Formula & System & Theory & Remark & 2D density of O(film)···W(electrode) close contacts [per nm²] & Minimum O(film)–W(electrode) interatomic distance d$_{min}$ [Å] & Mean interfacial bond length between film O and electrode W [Å] & 2D density of Hf(film)···W(electrode) close contacts [per nm²] & Minimum Hf(film)–W(electrode) interatomic distance d$_{min}$ [Å] & Mean interfacial bond length between film Hf and electrode W [Å] \\
\hline
short-circuited W(111)/Hf$_{0.5}$Zr$_{0.5}$O$_{2}$(001)/W(111) capacitor with a polar Pca2_1 film & 8 cation planes thick, ordered alloy, bcc W strained to fit the film, abrupt single-domain model, polarization counted from cubic fluorite, at the interface that the polarization points away from & r2SCAN+rVV10 & not checked against measurements; the electrode is strained by up to 6.7% & 8.8 & 1.88 & 2.01 & 10.1 & 3.45 & 3.73 \\